Calculated properties

* Co4Pd6Pt4Zn (I4/mmm): GGA-PBEsol volume 13.5 Å³ per atom
* AgBiI (P-3m1): optB86b-vdW magnetic moment 0.00 μB per atom
* Ag2Pb2O3 (I4/mmm): r2SCAN+rVV10 theoretical least direct gap 0.95 eV
* NiFeHfO5 (P21/c): r2SCAN+U+rVV10 density 7.55 g/cm³, energy above competing phases 65 meV/atom
* CrRuSbO7 (P1): r2SCAN+U+rVV10 density 5.59 g/cm³, energy above competing phases 42 meV/atom, states at Fermi level 0.11 per eV per atom
* hexagonal W2N3: r²SCAN formation energy -0.19 eV per atom
* Fe5AsN4 (P1): r2SCAN+rVV10 density 5.81 g/cm³, energy above competing phases 51 meV/atom, cohesive energy 4.81 eV/atom, states at Fermi level 0.14 per eV per atom
* YAl(BO3)2 (P63/m): r²SCAN electronic permittivity by r2SCAN 3.17
* SrBiCdFeO6 (Pc): r2SCAN+U formation energy -1.74 eV per atom
* BaFe2Se4 (I422): r²SCAN density 4.77 g/cm³, cohesive energy 4.10 eV/atom
* Mn2Co4B3 (Pmma): r²SCAN shear modulus 140 GPa, Young's modulus 349 GPa
* LiAlB4C4 (Cmce): r²SCAN magnetic moment 0.00 μB per atom